Calculated properties

| Crystal | System | Theory | Remark | WF [eV] |
|---|---|---|---|---|
| SnZnS2 (tin zinc sulfide) | isolated sheet, two layers, turned 180°, S over S | HISS | doubtful | 3.20 |
| Mn2SSe2 | isolated sheet | HSE06 | - | 5.88 |
| Co2AsTe2 | sheet | LDA | - | 4.81 |
| CoSe (cobalt selenide) | isolated sheet, two layers, parallel, Se over a hollow | rVV10 | - | 4.53 |
| Ni3GaTe2 (nickel gallium telluride) | isolated sheet, two layers, turned 180°, Te over Ga | HISS | - | 4.70 |
| Ni3GeTe2 | isolated sheet, two layers, parallel, Te over Te | rVV10 | - | 4.43 |
| Mn2Ga2Se5 | sheet, two layers, parallel, Se over Se | BEEF-vdW | - | 4.30 |
| Ti2PSe2 | isolated sheet, two layers, parallel, Se over Se | rVV10 | - | 5.46 |
| Ni2AsSe2 | isolated sheet | MVS | - | 5.66 |